1. 2H-WSe<sub>2</sub> (space group P63/mmc) doped with 2.0×10²¹ cm⁻³ fluorine occupying 6.25% of the selenium sites, bulk layered crystal, periodic neutral dopants, undoped r2SCAN+rVV10 lattice, site symmetry m, no SOC: LAK on r2SCAN+rVV10 geometries (remark: not checked against measurements; another form is close in energy, and other methods may prefer it; one dopant per cell can't show mixed charge states) number of free charge carriers in the host bands per impurity atom 0.00
2. H-passivated Si(100)-2×1 surface made up of H–Si–Si–H dimers, band of the bend of SiH bonded to three Si (the lower in wavenumber of 2 such; 7 modes per cell) at the reacting site after the step Si-H* + Ir(acac)3 → Si-Ir(acac)2* + Hacac, A<sub>cell</sub> = 1.2 nm²: r2SCAN+rVV10 (remark: the product may have lower forms) lower end of the band's harmonic frequency range 582 1/cm, highest harmonic normal-mode frequency within the band 628 1/cm
3. aqueous cleavage of the Si-O bond of SiF3-OAl(OH)3⁻ (a cluster model of a silicate of Al) by water, associative route in pure H₂O, 3 explicit waters in addition to the reactants: ωB97M-V/C-PCM//B3LYP-D4 (remark: this method missed its lab check; includes the metal's uptake of water; the metal may hold too few waters; forms with a further bridge, which can be much lower, were left out) complexation free energy at 25 °C (reactant complex minus separated reactants) 4.9 kJ/mol, ΔG of TS1 for Si-O bond formation at 25 °C with respect to the separate reactants 12.9 kJ/mol, ΔG(INT1, adduct) at 25 °C relative to separated reactants 5.9 kJ/mol, Gibbs free energy of the second transition state (H transfer) relative to the separated reactants at 25 °C 28.7 kJ/mol, relative Gibbs energy of the adduct INT2 (25 °C, separated reactants as zero) 8.6 kJ/mol, ΔG(separated reactants → H-transfer TS3) at 25 °C 17.7 kJ/mol
4. amorphous InGaZnO_x (In/Ga/Zn molar ratio 2/1/3), Zn atom (bonded to 5 O; 3.17 Å from the defect) at interstitial H (charge -1; as H on metal; nearest metals Ga at 1.6 Å, In at 1.9 Å, Zn at 2.7 Å, Zn at 3.0 Å and Ga at 3.2 Å): HSE06 on r2SCAN geometries (remark: such values missed their lab check; a learned potential made the glass; usually not the lowest form at this charge) ⁶⁷Zn quadrupolar coupling constant C_Q 10.2 MHz
5. amorphous InGaZnO<sub>4</sub> surface with 6.9 OH groups per nm², band of the bend of OH bonded to Ga (the lower in wavenumber of 2 such; one mode per cell) at the reacting site before the step O-H* + O-AlMe2* → (O)2AlMe* + CH4 (earlier: AlMe3 monomer binds at O-H and loses Me as CH4), A<sub>cell</sub> = 1.2 nm²: GGA-PBEsol (remark: not checked against measurements; one small patch, and a learned potential made the glass) per-cell infrared absorption intensity for light polarized normal to the surface 22 km/mol
6. cubic In<sub>2</sub>O<sub>3</sub>, Zn<sub>In</sub>–Ga<sub>In</sub> complex, charge 0, spin 1/2, on the In site with 6 O at a mean 2.18 Å and the In site with 6 O at a mean 2.19 Å, about C1 symmetry, nucleus: In with 6 O at 2.13 to 2.31 Å, 2.31 Å from the atom with the most spin: HSE (remark: a lower, rearranged state exists; the isotropic part lacks core polarization) isotropic hyperfine coupling constant a<sub>iso</sub> for ¹¹⁵In -49.0 MHz, ¹¹⁵In anisotropic HF coupling A<sub>aniso</sub> (A∥ = A<sub>iso</sub> + 2A_aniso) -2.32 MHz
7. Si vacancy near the interface of nitrided SiO2 on Si0.75Ge0.25(110) strained to Si, in the Si<sub>0.75</sub>Ge<sub>0.25</sub>, 8.5 Å away from interface 1, site bonded to 3 germanium and 1 silicon atoms: HSE (remark: one site in one model; this method missed its lab check) one third of the trace of the 29Si hyperfine tensor A, atom with the most spin, charge state -3 -525.8 MHz
8. the aqueous cleavage of the Si-Si bond of SiH(SiH3)2-SiH3 (a cluster model of silicon) by F⁻, no further explicit waters, etchant at 1 mol/L, associative path: ωB97M-V/SMD//B3LYP-D4 (remark: this method missed its lab check; no saddle was found, so a constrained structure stands in for it; with so few waters the separated reactants lie too high, so the etchant seems too reactive) free energy of the second transition state (Si–Si bond breaking) with respect to the isolated reactants at 25 °C 38.3 kJ/mol
9. Ni (Fm-3m, no. 225), diffusion of nickel-site zinc via nickel vacancies, path: the lowest for long-range travel: GGA-PBEsol migration energy 1.26 eV
10. reaction MoI<sub>4</sub>* + Al* → MoI<sub>3</sub>* + AlI* on Mo(110) precovered with 14.3 Al per nm², lateral cell area: 1.12 nm²: rev-vdW-DF2 transition-state Mo–I bond length for the bond being broken 3.53 Å, d(I–Al) at the transition state for the incipient bond 2.70 Å, magnitude of the imaginary frequency at the transition state in the rigid-slab approximation 43 1/cm, net charge on the adsorbate at the saddle point (Bader partitioning) -2.21 e, ZPE correction to E<sub>a</sub>,fwd -0.01 eV
11. amorphous InGaZnO_x (In/Ga/Zn molar ratio 4/2/3), O atom (bonded to 1 In, 1 Ga and 2 Zn; 3.23 Å from the defect) at an O vacancy (charge 0; the missing O was bonded to 2 In and 2 Zn; nearest metals Zn at 1.8 Å, In at 1.9 Å, Zn at 2.1 Å, In at 2.4 Å and Ga at 3.4 Å): HSE06 on r2SCAN geometries (remark: such values missed their lab check; a learned potential made the glass) ¹⁷O quadrupolar coupling constant C_Q -2.30 MHz
12. amorphous oxide of In and Zn in the atomic ratio 5:1, O atom (neighbours In at 2.10 Å (which has 5 O), In at 2.12 Å (5 O), In at 2.30 Å (6 O), In at 2.31 Å (5 O); 2.43 Å from the defect) at an O vacancy (charge 0; the missing O was bonded to 4 In; nearest metals In at 1.9 Å, In at 2.3 Å, In at 2.5 Å, In at 2.7 Å and Zn at 3.1 Å): r²SCAN (remark: not checked against measurements; a learned potential made the glass; it may ionize in a larger cell; with the core hole its sign may differ) initial-state O 1s core-level shift (CLS) from the mean O binding energy in the defect-free film 0.20 eV, defect-induced initial-state shift in the O 1s binding energy of the same atom 0.45 eV
13. CH<sub>2</sub>CHCH + O → CHCHCH + OH reaction with all species adsorbed on Ir(100): rev-vdW-DF2 (remark: this method missed its lab check) activation energy relative to the separately adsorbed reactants 1.09 eV
14. vacancy-compensated La-doped zinc-blende Zn<sub>0.67</sub>Mg<sub>0.33</sub>O (La on 12.5% and vacancies on 6.25% of cation sites), zero stress, one Zn<sub>23</sub>Mg<sub>16</sub>La<sub>6</sub>O<sub>48</sub> special quasirandom structure (SQS): GGA-PBEsol (remark: not checked against measurements) relative energy (wurtzite phase = 0) 21.7 meV per formula unit
15. BN (F-43m), Mg on B's site next to interstitial H, charge +1, spin 1/2, about Cs symmetry, nucleus: H with 1 N at 1.00 Å, part of the defect, 3.92 Å from the atom with the most spin: PBEsol on HSE06 geometries (remark: probably depends on the cell's size) A<sub>iso</sub>(¹H) -0.71 MHz, T(¹H) (A∥ = A<sub>iso</sub> + 2T) 0.56 MHz, Voronoi spin population of the atom 0.000 electrons
16. AlN (P6<sub>3</sub>mc, no. 186), ordered alloy with C substituting for 1 of 8 Al atoms, wurtzite-type Al<sub>7</sub>CN<sub>8</sub>, charge-neutral Cm cell, (10-10)[-12-10] shear with the remaining stresses relaxed to zero: r²SCAN (remark: not checked against measurements; the cell distorts with no load, and only one orientation of that was followed; earlier instabilities weren't tested) ideal shear strength (ISS) taken as the first peak in true stress 14.2 GPa, engineering shear strain γ<sub>m</sub> corresponding to the stress maximum 19 %, change in ideal shear strength relative to the pure host -28.9 %